Calculated properties

trigonal ordered Hf$_{1.5}$Zr$_{1.5}$C$_2$ (space group P3m1, No. 156) by r²SCAN+rVV10 → density of states within about 0.2 eV of the Fermi level 0.228 states/eV per atom
hexagonal Sn$_2$CS (space group P6$_3$/mmc, No. 194) by LDA (remark: doubtful) → density of states within about 0.2 eV of the Fermi level 0.327 states/eV per atom
orthorhombic Os$_2$ThB$_2$ (space group Fddd, No. 70), +1.5% (010) biaxial strain by PBEsol → density of states within about 0.2 eV of the Fermi level 0.305 states/eV per atom, energy relative to the unstrained cell 8.048 meV/atom, mean in-plane stress, positive in tension 5.665 GPa
SnGe9 (space group R3m) by PBE (remark: doubtful) → density of states within about 0.2 eV of the Fermi level 0.054 states/eV per atom
AuTe2I (space group Pmma), -3% biaxial strain in the (010) plane by r2SCAN (remark: doubtful) → density of states within about 0.2 eV of the Fermi level 0.107 states/eV per atom
orthorhombic NiYC$_2$ (space group Amm2, No. 38), -2% (001) biaxial strain by r2SCAN → density of states within about 0.2 eV of the Fermi level 0.309 states/eV per atom, mean Fermi velocity 3.671 10⁵ m/s, energy relative to the unstrained cell 9.462 meV/atom, mean in-plane stress, positive in tension -6.360 GPa
hexagonal Li$_6$CS (space group P$\bar{6}$m2, No. 187), +1.5% (0001) biaxial strain by PBEsol → density of states within about 0.2 eV of the Fermi level 0.101 states/eV per atom
rhombohedral ordered HfSi$_{1.5}$Ge$_{0.5}$C$_2$ (space group R3m, No. 160) by PBE → density of states within about 0.2 eV of the Fermi level 0.174 states/eV per atom
tetragonal Ru$_6$NbAl (space group P4/mmm, No. 123) by LAK → density of states within about 0.2 eV of the Fermi level 1.221 states/eV per atom
MgYAuCd (space group F-43m), on the lattice of MgYAuIn by PBE → density of states within about 0.2 eV of the Fermi level 0.527 states/eV per atom, mean Fermi velocity 6.344 10⁵ m/s
trigonal GaB$_2$AsSb$_2$ (space group P3m1, No. 156) by LDA → density of states within about 0.2 eV of the Fermi level 0.163 states/eV per atom
tetragonal RhLaSi$_3$ (space group I4mm, No. 107) by r2SCAN → density of states within about 0.2 eV of the Fermi level 0.340 states/eV per atom